K8Pb2O7(O2) [P1], (11-1) surface plane by DFT (r2SCAN) → surface formation energy 0.37 J/m2
VBO4 [I4_1/amd] by DFT (r2SCAN) → total magnetic moment per atom 0.00 μB per atom